HISS gives orthorhombic Ti4Cu5Ag in No. 65 a calculated band-gap energy of 0.00 eV.